Computed values

crystal	space group	system	functional	remark	change in the relaxed work of separation per O atom (its segregation energy from the crystal to the new surface, negative if it embrittles) [eV]	relative change in the relaxed work of separation (from the pure crystal's) [%]	relaxed work of separation (both faces together) [J/m²]
CoSi₂ (cobalt disilicide)	Fm-3m	(111) cleavage with O occupying interstitial sites on the fracture plane, fluorite (C1) structure, 2.05 O atoms/nm², i.e. 1 per 4 primitive cells of the cleavage plane, no net charge in the cell, fracture between atomic planes separated by 1.53 Å, both surfaces terminated by Si	r2SCAN+rVV10 on r2SCAN geometries	not checked against measurements	-1.44	-12.3	3.37